{"formula": "HfZrO₄ (hafnium zirconium oxide)", "sg": "Pc, #7", "case": "vacancy–Ga complex (V_O–Ga_Hf), polar orthorhombic phase, Hf and Zr in alternate (001) planes, charge 0, spin 1/2, on the O site with 2 Hf and 1 Zr at a mean 2.11 Å, about C1 symmetry, nucleus: Hf with 6 O at 2.00 to 2.23 Å, 3.97 Å from the atom with the most spin", "xc": "HSE06", "remark": "this charge is never the stable one; the isotropic part lacks core polarization", "isotropic ¹⁷⁷Hf hyperfine coupling a [MHz]": 10.0, "axial ¹⁷⁷Hf hyperfine coupling b (A∥ = a + 2b) [MHz]": 2.21}
{"formula": "baddeleyite-type HfO₂", "case": "Zr–N complex (Zr_Hf–N_O), charge +2, spin 1/2, on the O site with 3 Hf at a mean 2.08 Å, about C1 symmetry, nucleus: Hf with 7 O at 2.06 to 2.28 Å, 3.09 Å from the atom with the most spin", "xc": "HSE06", "remark": "the isotropic part lacks core polarization", "isotropic ¹⁷⁷Hf hyperfine coupling a [MHz]": 17.0, "axial ¹⁷⁷Hf hyperfine coupling b (A∥ = a + 2b) [MHz]": 1.58}